Calculated properties

Q: What does HSE12s give for a ruthenium dopant on a titanium site in L12 Pt₃Ti (1 out of 8)?
A: The spin polarization around the Fermi energy is -24.42 %, the net spin magnetisation per cell is 4.997 μ_B and the maximum local spin moment is 3.158 μ_B.

Task: estimate the DFT-PBEsol result for HfMnIrRh [F-43m].
Answer: minimum optical phonon frequency ω_min at the Γ point (imaginary modes negative) 153.0 cm^-1

Q: What does DFT-HSE06 give for Fe₂Ga₂S₅ [P6₃/mmc] (remark: not the ground state; doubtful)?
A: The calculated E_gap is 1.61 eV.

Task: estimate the DFT-PBEsol result for the (001) surface of YNiGeSi [Cmcm] (4.0 Å film).
Answer: electron work function 4.39 eV

Q: What does HLE17 give for a (110) slab of silver astatide [F4̄3m] (film 11.7 angstroms in thickness) (remark: doubtful: the cells may differ in a second way, such as a distortion that only some of them made, so their differences needn't come from the stated change)?
A: The conduction band minimum below the vacuum level is 5.52 eV.

Q: What does DFT-HSE06 give for a gallium dopant on a boron site in AlBNP [Pmc2₁] (1 out of 8)?
A: The calculated largest eigenvalue gap in the neighborhood of the Fermi level is 1.737 eV and the calculated occupied-unoccupied gap is 1.737 eV.

Task: estimate the HLE17 result for a (101̄0) slab of potassium bismuth sulfide [P3̄m1] (film 10.5 angstroms in thickness).
Answer: ionisation energy 6.11 eV

Task: estimate the DFT-PBEsol result for Al₆CuNi₂Pt₃ [P2/m].
Answer: cell parameter a 5.828 Å, lattice parameter b 3.134 Å and lattice constant c 9.221 Å

Task: estimate the DFT-r2SCAN result for Ba₃PdSn₃ [P1̄] (remark: doubtful: this method may have relaxed the cell to another structure than the given one).
Answer: density of states within about 0.4 eV of the Fermi energy 0.366 states/eV per atom

Task: estimate the DFT-PBEsol result for a ruthenium dopant on a germanium site in copper germanium sulfide [Cm] (1 out of 5) (remark: doubtful: it relaxed to a cell whose proportions differ from the given one's by over 8%).
Answer: density of states within about 0.4 eV of the Fermi energy 0.208 states/eV per atom

Task: estimate the DFT-PBEsol result for the neutral gallium vacancy in Ga₃Ge₂O₁₄Pb₃Sb [P321] (46-site supercell).
Answer: net spin magnetisation per cell 1 μ_B and maximum local spin moment 0.169 μ_B

Q: What does DFT-PBEsol give for a (001) slab of NTi₂Zn [Cmcm] (film 4.1 angstroms in thickness)?
A: The electron work function is 3.72 eV.

Q: What does r2SCAN+rVV10 give for a (001) slab of Au₂LaNi [Cmcm] (film 7.5 angstroms in thickness)?
A: The density of states within about 0.2 eV of the Fermi energy is 0.624 states/eV per atom.

Q: What does DFT-HSE06 give for a nickel dopant on a palladium site (9-fold site) in Al₆CaPd₄ [P6̄m2] (1 out of 12) (remark: doubtful: it includes the strain energy of another functional's geometry)?
A: The substitution energy E_sub is 0.51 eV.

Task: estimate the PET-OMat-S (machine-learned potential) result for HfZrN2 [P321].
Answer: atomic volume 13.0 Å^3/atom

Task: estimate the DFT-r2SCAN result for a tin dopant on an indium site (site 2 of 4) in AlAs₃In₄P₂ [P1] (1 out of 12).
Answer: cell parameter a 4.204 Å, lattice parameter b 5.956 Å, lattice constant c 11.16 Å, mean distance between the dopant and its 4 nearest neighbours 2.634 Å and lattice volume change on a per-atom basis 1.157 %

Task: estimate the DFT-PBEsol result for a (110) slab of Fe₃MnNi [I4mm] (film 3.9 angstroms in thickness) (remark: doubtful).
Answer: mean distance to the closest neighbouring atom 2.322 Å, film thickness measured between the outermost atomic centers 2.461 Å and minimum nearest-neighbour distance 2.293 Å

Q: What does DFT-PBEsol give for TiCuAu8 [C2/m]?
A: The formation enthalpy is -0.16 eV per atom.

Q: What does DFT-HSE06 give for the neutral platinum vacancy (site 2 of 3) in Cu₃Pt₅ [R3̄m] (32-site supercell)?
A: The density of states within about 0.4 eV of the Fermi energy is 0.444 states/eV per atom.

Q: What does DFT-PBEsol give for As substituting for Se (next to 4 Zn) in HgZn2SeTe2 [P3m1] (1 in 6)?
A: The calculated occupied-unoccupied gap is 0.000 eV.

Task: estimate the HISS result for HfTiCu [I4mm].
Answer: density of states within about 0.2 eV of the Fermi energy 0.353 states/eV per atom and mean Fermi speed 4.552 10⁵ m/s

Q: What does DFT-PBEsol give for Rb substituting for Ba (12-fold site) in Ba3SrTa2O9 [P-3m1] (16.7% Rb) (remark: doubtful: the moment doesn't fit the electron count, so bands are partly filled on this k-mesh)?
A: The net spin magnetisation per cell is 0.509 μ_B and the maximum local spin moment is 0.065 μ_B.

Task: estimate the TASK result for an ultrathin sheet of O₆Sb₂U [C2/m] (layer count 1).
Answer: conduction band minimum below the vacuum level 3.88 eV

Task: estimate the r2SCAN+rVV10 result for a (010) slab of cobalt phosphosulfide [Pmn2₁] (film 17.5 angstroms in thickness).
Answer: surface energy σ 1.91 J/m^2

Task: estimate the DFT-r2SCAN result for a (101̄0) slab of LaRh₂ [P6₃/mmc] (film 4.6 angstroms in thickness).
Answer: mean distance to the closest neighbouring atom 2.755 Å, film thickness measured between the outermost atomic centers 3.357 Å and minimum nearest-neighbour distance 2.542 Å

Task: estimate the DFT-r2SCAN result for C₅Si₃Ti₂ [Imm2].
Answer: cell parameter a 3.152 Å, lattice parameter b 16.34 Å and lattice constant c 4.427 Å

Task: estimate the DFT-r2SCAN result for In substituting for Sn in Cu2HgSnSSe3 [Cm] (1 in 4).
Answer: substitution energy E_sub -0.50 eV

Task: estimate the DFT-HSE06 result for the (100) surface of Fe2Pd8Ag [C2/m] (6.6 Å film) (remark: doubtful: the result may have an error that comes from the set-up or the analysis).
Answer: maximum local spin moment 3.820 μ_B

Task: estimate the r2SCAN+SOC result for a neutral S vacancy (site 5 of 10) in KTaS5 [P21/c] (56-atom cell).
Answer: calculated largest eigenvalue gap in the neighborhood of the Fermi level 1.411 eV and calculated occupied-unoccupied gap 1.411 eV

Measurements on V2O5 (Pmmn) find a band gap of 2.3 eV.
Q: What does DD-r2SCANH give for B-V2O5 [C2/c]?
A: The calculated largest eigenvalue gap in the neighborhood of the Fermi level is 2.587 eV and the calculated occupied-unoccupied gap is 2.587 eV.

Task: estimate the DFT-PBEsol result for Mn3Ru2CoAs3 [Amm2].
Answer: formation enthalpy -0.19 eV per atom

Task: estimate the DFT (LDA) result for the neutral titanium vacancy in Cu₂SbTi [P4/mmm] (32-site supercell).
Answer: density of states within about 0.4 eV of the Fermi energy 0.536 states/eV per atom